DFT results

Calculations on hexagonal Ba8Zn7Tc(CO3)8F16 (No. 174) with r2SCAN meta-GGA yield a net magnetization of 0.1 μB/atom. With r2SCAN meta-GGA, we obtain for monoclinic BaZnB2O5 (No. 5) a shear modulus G of 25 GPa and a Young modulus of 66 GPa. With r2SCAN+rVV10, we obtain for tetragonal Mg2Ag3 (No. 139) a density of 7.05 g/cc, an E_compound − E_competing phases of 12 meV per atom, an energy of cohesion of 2.78 eV/atom and a total density of states (TDOS) at EF of 0.27 per eV per atom. With r2SCAN+rVV10, we obtain for monoclinic Sr2Pd2In (No. 15) a density of 6.62 g/cc, an E_compound − E_competing phases of -37 meV per atom, an energy of cohesion of 3.78 eV/atom and a total density of states (TDOS) at EF of 0.30 per eV per atom. With r2SCAN meta-GGA, we obtain for monoclinic silver carbonate a compression modulus of 65 GPa. With r2SCAN+rVV10, we obtain for tetragonal Sr3Ga2O6 (No. 139) a lowest E_f (antisite pair) of 3.70 eV. With r2SCAN+rVV10, we obtain for hexagonal Ba2SrI6 (No. 189) a density of 5.21 g/cc, an E_compound − E_competing phases of -2 meV per atom and an energy of cohesion of 3.73 eV/atom. Calculations on orthorhombic HfTi2Sn (No. 63) with r2SCAN meta-GGA yield a net magnetization of 0.0 μB/atom. Calculations on IrPSe (P213) with r2SCAN meta-GGA yield a ΔHf of -0.7 eV/atom. With r2SCAN meta-GGA, we obtain for hexagonal Zr7Co3 (No. 186) a lowest E_f (antisite pair) of 1.59 eV. Calculations on an orthorhombic Sc2HfN3(010) slab (No. 71) with r2SCAN meta-GGA yield a surface formation energy of 1.5 J m⁻². Calculations on tetragonal La2ZnO4 (No. 138) with HSE06 hybrid DFT yield a computed smallest direct band-gap energy Eg,dir of 3.14 eV and a computed band gap including spin-orbit coupling of 3.14 eV. Calculations on tetragonal NiCdIn4 (No. 140) with r2SCAN meta-GGA yield a density of 8.16 g/cc, an energy of cohesion of 2.61 eV/atom and a total density of states (TDOS) at EF of 0.40 per eV per atom. Calculations on monoclinic HfTi3N (No. 12) with r2SCAN meta-GGA yield a shear modulus G of 90 GPa and a Young modulus of 226 GPa. Calculations on an orthorhombic YMnIr(013) slab (No. 74) with r2SCAN meta-GGA yield a vacuum work function of 3.6 eV. With r2SCAN+rVV10, we obtain for α-phosphorus heptasulfide a net magnetization of 0.0 μB/atom. With r2SCAN+rVV10, we obtain for orthorhombic Sc11Mg9Ni4 (No. 65) a density of 3.20 g/cc, an E_compound − E_competing phases of 10 meV per atom, an energy of cohesion of 3.61 eV/atom and a total density of states (TDOS) at EF of 0.94 per eV per atom. Calculations on monoclinic Ag2HgSnSe3S (No. 8) with the study of doping limits (r2SCAN+rVV10, against HSE06's band edges) yield an n-type doping limit below the CBM of -0.108 eV and a p-type doping limit relative to the valence band maximum of 0.27 eV. Calculations on a neutral Pr vacancy in PrIr2Zn4 (P42/mnm) with r2SCAN meta-GGA (remark: 4f moments left out) yield a total magnetic moment change ΔM upon vacancy formation of 0.00 Bohr magnetons. With r2SCAN+rVV10, we obtain for monoclinic CdGeSbAs (No. 9) a net magnetization of 0.0 μB/atom. With r2SCAN meta-GGA, we obtain for an α-VIr(201) slab (No. 65) a surface formation energy of 3.0 J m⁻². Calculations on Cs8Hg7CrH8F48 (Cm) with r2SCAN meta-GGA yield a density of 4.86 g/cc, an E_compound − E_competing phases of 9 meV per atom, an energy of cohesion of 2.84 eV/atom and a total density of states (TDOS) at EF of 0.24 per eV per atom. With r2SCAN meta-GGA, we obtain for a tetragonal Ta4NiAl(112) slab (No. 124) (NM calculation) a vacuum work function of 4.3 eV. With r2SCAN meta-GGA, we obtain for tetragonal CaGa2Al2 (No. 139) a lowest E_f (antisite pair) of 0.43 eV.